{"formula": "CsCl-type thallium(I) chloride", "xc": "PET-MAD-S 1.6 (machine-learned potential)", "bulk elastic modulus [GPa]": 26, "expt.": "bulk modulus 23.6 GPa (cubic, single crystal, 293 K, from single-crystal elastic constants)"}
{"formula": "Ge1 Si6 Sn5", "sg": "#8", "xc": "PET-OMat-S (machine-learned potential)", "bulk elastic modulus [GPa]": 47}
{"formula": "gallium(III) phosphide", "sg": "#216", "case": "fixed InP cell", "xc": "PBE+D3(BJ)", "bulk elastic modulus [GPa]": 25, "expt.": "unstrained GaP (zincblende, F-43m): bulk modulus 88.7 GPa"}
{"formula": "GeSnO3", "sg": "Pm-3m", "xc": "LDA", "bulk elastic modulus [GPa]": 184}
{"formula": "As1 O4 P1", "sg": "#63", "xc": "r²SCAN+D3(BJ)-ATM", "bulk elastic modulus [GPa]": 89}
{"formula": "ordered Hf0.2Zr0.8Se2", "sg": "#166", "xc": "MACE-MPA-0 (machine-learned potential)", "bulk elastic modulus [GPa]": 81}
{"formula": "fcc nickel", "xc": "GGA-PBE", "bulk elastic modulus [GPa]": 196, "expt.": "bulk modulus 186 GPa (fcc)"}
{"formula": "As2 O6 Sr1", "sg": "#162", "case": "fixed CaAs2O6 cell", "xc": "r²SCAN", "bulk elastic modulus [GPa]": 178}
{"formula": "indium(III) oxide", "sg": "#164", "xc": "GGA-PBEsol", "bulk elastic modulus [GPa]": 144, "expt.": "In2O3 (cubic, Ia-3): bulk modulus 178.9 GPa"}
{"formula": "NaZn2", "sg": "P6/mmm", "xc": "revPBE", "bulk elastic modulus [GPa]": 37}
{"formula": "O6 Pb2 Sn1 Ti1", "sg": "#123", "xc": "SevenNet-l3i5 (machine-learned potential)", "bulk elastic modulus [GPa]": 153}
{"formula": "GaAl2BN4", "sg": "P1", "xc": "PET-MAD-S 1.6 (machine-learned potential)", "remark": "doubtful: the cells may differ in a second way, such as a distortion that only some of them made, so their differences needn't come from the stated change", "bulk elastic modulus [GPa]": 198}